- pristine Ta(110), P atom (bonded to 4 Ta of the surface) of reacted PH3 (split into P (on Ta) and 3 × H (on Ta)), surface coverage 0.81 nm⁻²: r2SCAN+rVV10 (remark: other products may be lower) min. P-Ta bond length (to surface) 2.43 Å, largest P(adsorbate)–Ta(surface) bond distance 2.93 Å, height along the surface normal, measured from the adsorbate-free slab's topmost heavy atom 1.7 Å